Calculated properties

r2SCAN+rVV10 predicts that the reaction O-H* + HfCp(NMe2)3 → O-Hf(C5H5)(NMe2)2* + HNMe2 (HfCp(NMe2)3 = (cyclopentadienyl)tris(dimethylamido)hafnium) at a full inhibitor layer of butanethiol (bound by BuSH + OH* → C4H9S* + H2O; 3.3 per nm²), less one molecule per cell, on amorphous HfO2 with 6.7 OH/nm² (in-plane cell area 1.19 nm²) (remark: an unconfirmed saddle; one patch of a glass that a learned potential made) has a reacting H···N separation at the transition state of 1.31 Å, a reacting Hf···O separation at the transition state of 2.75 Å, a reacting O···H separation at the transition state of 1.19 Å and a reacting Hf···N separation at the transition state of 2.21 Å.